## Pd3PtHg4 (I4/mmm)
DFT (r2SCAN) results
bulk resistivity at room temperature: 5 μΩ·cm

## VOF (Pnma), temperature: 300
r2SCAN+U results
r2SCAN+U BTE 4ph share of heat-carrying phonon scattering at T = 300 K: 3.9 %
MFP above which phonons contribute half of κL at 300 K from the Boltzmann transport equation with r²SCAN+U: 39.9 nm

## Na3Se4 (P-6m2)
r2SCAN+rVV10 results
volume: 27 Å³ per atom

## SnTa2MoSe3S3 (P-1)
DFT (r2SCAN) results
modulus of rigidity (G): 44 GPa
modulus of elasticity in tension: 108 GPa